First-principles data

PBEsol on HSE06 geometries predicts that Ba replacing Hf paired with W replacing Hf (Ba(Hf)–W(Hf)) in monoclinic hafnia (P21/c) (charge -2, spin 1, about C1 symmetry, nucleus: Hf with 7 O at 2.06 to 2.27 Å, 3.41 Å from the atom with the most spin) has a N↑ − N↓ in the atom's Voronoi cell of 0.007 electrons. r2SCAN on HSE06 geometries gives Sn at a substitutional site paired with Te at a substitutional site (Sn(Si)–Te(Si)) in diamond cubic silicon (Fd-3m) (charge +1, spin 1/2, about C3v symmetry, nucleus: Si with 3 Si at 2.33 to 2.34 Å and 1 Te at 2.63 Å, with the most spin, mean of 3 alike) (remark: probably depends on the cell's size) a N↑ − N↓ in the atom's Voronoi cell of 0.098 electrons.